First-principles data

FeF4 [Cmmm], -0.75% uniaxial strain along [100]
functional: DFT-HSE06
remark: not the ground state
highest spin magnetic moment among all atomic sites: 3.332 Bohr magnetons

RuNO₂F₆ [Cmmm], at 6 GPa
functional: r2SCANh
highest spin magnetic moment among all atomic sites: 1.856 Bohr magnetons

RuCuBi₂O₆ [R3]
functional: DFT-r2SCAN
remark: not the ground state
highest spin magnetic moment among all atomic sites: 1.425 Bohr magnetons

Sr2CuAgF8 [Fmmm]
functional: DFT (LDA)
highest spin magnetic moment among all atomic sites: 0.645 Bohr magnetons

gadolinium oxide bromide [P4/nmm]
functional: DD-RSH-CAM
highest spin magnetic moment among all atomic sites: 6.916 Bohr magnetons

AgCr₄NiS₈ [F4̄3m], on the lattice of AgCr4NiSe8
functional: DFT-PBEsol
remark: doubtful
highest spin magnetic moment among all atomic sites: 2.744 Bohr magnetons

Na₂CoSnO₄ [P2/m]
functional: optB86b-vdW
highest spin magnetic moment among all atomic sites: 2.557 Bohr magnetons

manganese fluorotitanate [Fm3̄m], +2% uniaxial strain along [111]
functional: MS-B86bl
highest spin magnetic moment among all atomic sites: 4.628 Bohr magnetons
total energy per atom referenced to zero strain: 0.816 meV atom⁻¹
axial stress under uniaxial loading (tensile positive): 0.871 GPa